Calculated properties

rocksalt SrO (space group Fm-3m) was studied in PBEsol, where its computed minimum direct band gap equals 3.274 eV. Experimentally, it has a smallest direct gap of 5.79 eV (NaCl type, single crystal, 2 K, direct gap at X point).
ordered Ga0.25Al0.75P0.25As0.75 (space group R3m) (biaxial ε∥ = -1%, (0001) plane) was studied in PBEsol, where its computed minimum direct band gap equals 1.434 eV.
LiPt6Cd (space group P4/mmm) was studied in PBE (remark: doubtful: it includes the strain energy of another functional's geometry), where its formation energy from the elements equals -0.26 eV/atom.
Se (space group P3121) (under uniaxial strain of +2% in the [11-20] direction) was studied in PET-OMAD-S+D3(BJ) (machine-learned potential), where its strain energy per atom equals 0.271 meV atom⁻¹ and its uniaxial stress (tension positive) equals 0.492 GPa.